Simulation summary

DFT (r2SCAN) run on Na2BiSbO6 in R3, no. 146, +1% equibiaxial strain in (0001) finished: lattice constant a = 5.512 Å, cell length c = 15.71 Å, ρ = 5.696 g/cm^3, average distance from each atom to its closest neighbor = 2.087 Å, d_min(Bi–first shell) = 2.110 Å, largest Bi–ligand distance in the first coordination shell = 2.153 Å
DFT (r2SCAN) run on Cd4TeSeS2 in Cm, no. 8 finished: lattice constant a = 15.96 Å, unit-cell edge length b = 4.337 Å, cell length c = 7.474 Å, ρ = 5.232 g/cm^3, average distance from each atom to its closest neighbor = 2.604 Å, ∠(a, c) of the conventional cell = 117.9 deg